Calculated properties

non-crystalline SiO₂ layer over a non-crystalline InGaZnO₄ underlayer, Si atom (bonded to 1 F at 1.57 Å and 3 O at 1.60 to 1.61 Å; bonded to the added F; 5.6 Å into the amorphous SiO2 from the other interface) at an O vacancy with added F (charge +1; 5.7 Å into the amorphous SiO2 from the interface) in a stack by PBEsol ΔSCF on HSE06 geometries (remark: atoms' shifts narrowly missed their lab check; one small model of the interface; the frozen core made Si's shifts 12% too large in test molecules) => ΔBE (Si 2p, same atom, with defect minus without) 0.45 eV, initial-state Si 2p binding energy shift relative to the same atom in the defect-free structure 0.27 eV, final-state component of the Si 2p CLS vs. the same atom in the defect-free cell 0.18 eV
nitrided SiO2 on 4H-SiC(11-20), Si atom (bonded to 4 C at 1.88 to 1.91 Å; 4.5 Å from the defect's centre; 6.8 Å into the 4H-SiC from the interface) at interstitial H (charge +1; 4.8 Å into the 4H-SiC from the interface) in a stack by PBEsol ΔSCF on HSE06 geometries (remark: atoms' shifts narrowly missed their lab check; one small model of the interface; the frozen core made Si's shifts 12% too large in test molecules) => Si 2p XPS peak shift toward higher binding energy relative to the mean line inside defect-free 4H-SiC 0.37 eV, initial-state term of the Si 2p XPS chemical shift, measured from the mean peak position within the 4H-SiC of the defect-free model 0.39 eV, final-state term of ΔBE(Si 2p) vs. avg. BE inside defect-free 4H-SiC -0.02 eV
Si₃N₄/Si(001) stack, Si atom (bonded to 1 N at 1.82 Å and 2 Si at 2.36 to 2.45 Å; 3.2 Å from the defect's centre; 1.0 Å into the Si from the interface) at an N vacancy with added H (charge 0; 0.3 Å into the amorphous Si3N4 from the interface) in a stack by PBEsol ΔSCF on HSE06 geometries (remark: atoms' shifts narrowly missed their lab check; one small model of the interface; atoms move off their sites; the frozen core made Si's shifts 12% too large in test molecules) => Si 2p core-level shift relative to the mean binding energy inside defect-free Si 0.77 eV, Si 2p ΔBE (initial-state part, ref. mean BE inside the Si without the defect) 0.89 eV, total minus initial-state Si 2p binding energy shift, both relative to the interior average of the defect-free Si -0.12 eV
zinc-blende indium phosphide, Si–P defect pair (Si_In–P_In), charge +1, atom: Si with 4 P at 2.20 to 2.31 Å, part of the defect by r2SCAN ΔSCF (remark: such values missed their lab check; one k-point can split like atoms by about 0.3 eV; the frozen core may make Si's shifts 10 to 20% too large) => Si 2p core-level binding energy shift relative to substitutional Si on the In site in charge state +1 -0.51 eV, Si 2p initial-state CLS vs. Si_In (q = +1) -0.50 eV, final-state screening term in ΔE_B(Si 2p) relative to Si_In(q = +1) -0.01 eV
SiO₂/Si(001) stack (structure 3), Si atom (bonded to 1 H at 1.48 Å and 3 Si at 2.31 to 2.33 Å; bonded to the added H; 2.1 Å into the Si from the interface) at a Si vacancy with added 3 H (charge 0; spin moment 1 μB; 3.3 Å into the Si from the interface) in a stack by HSE06 ΔSCF (remark: atoms' shifts narrowly missed their lab check; one small model of the interface; the mean of any spin-split line; the frozen core made Si's shifts 12% too large in test molecules) => ΔBE (Si 2p, same atom, with defect minus without) -0.04 eV
amorphous SiO2 between Ru(0001) electrodes with 1.1 more O per nm², Si atom (bonded to 3 O at 1.65 to 1.67 Å and 1 N at 1.65 Å; bonded to the added N; 5.4 Å into the amorphous SiO2 from the electrode's outer plane) at N on O's site (4.4 Å into the amorphous SiO2 from the electrode's outer plane) in a stack by PBEsol ΔSCF on r2SCAN geometries (remark: atoms' shifts narrowly missed their lab check; one small model of the interface; the frozen core made Si's shifts 12% too large in test molecules) => ΔBE (Si 2p, same atom, with defect minus without) -2.60 eV, initial-state Si 2p binding energy shift relative to the same atom in the defect-free structure -1.57 eV, final-state component of the Si 2p CLS vs. the same atom in the defect-free cell -1.03 eV
orthorhombic Hf0.5Zr0.5O2(100) on amorphous SiO2, Si atom (bonded to 4 O at 1.58 to 1.78 Å; 2.6 Å from the defect's centre; 4.9 Å into the amorphous SiO2 from the interface) at an O vacancy (charge +2; 3.0 Å into the amorphous SiO2 from the interface) in a stack by HSE06 ΔSCF (remark: atoms' shifts narrowly missed their lab check; one small model of the interface; the alloy is an ordered stand-in; the frozen core made Si's shifts 12% too large in test molecules) => E_B − ⟨E_B⟩ for Si 2p (average taken inside the amorphous SiO₂ without the defect) 2.05 eV
HfSiO4 (I41/amd), vanadium (V, which isn't a vacancy) on Hf's site, charge +1, atom: Si with 4 O at 1.62 to 1.66 Å, 3.5 Å from the defect by r2SCAN ΔSCF (remark: such values missed their lab check; the frozen core may make Si's shifts 10 to 20% too large) => change in silicon 2p binding energy from its perfect-crystal value 0.39 eV, initial-state contribution to the Si 2p core-level shift relative to the perfect crystal 0.51 eV, screening contribution to the Si 2p binding-energy shift with respect to the pristine crystal -0.12 eV